Computed values

Within HSE06@PBE, a 2D sheet of Re<sub>3</sub>S<sub>4</sub>Cl [#2] (2 layers) is found to have a valence band maximum below the vacuum level of 7.10 eV.

Within HSE03, the (11-20) face of TiSiC<sub>2</sub> [#160] (6.4 Å film) is found to have a valence band maximum below the vacuum level of 4.52 eV.